{"compound": "adsorbate-free AlN(10-10)", "system": "ordered monolayer of the phosphonic acid C11H25O4P (R-PO(OH)2 → RPO3H* + H*, R = 11-hydroxyundecyl, H* on a surface anion), areal density 3.24 nm⁻², 1-molecule supercell", "method": "rev-vdW-DF2", "remark": "this kind of calculation missed its lab check; such tilts were far too large; protons moved, so the layer isn't quite the equation's product", "tilt angle of the tails relative to the surface normal [°]": 52}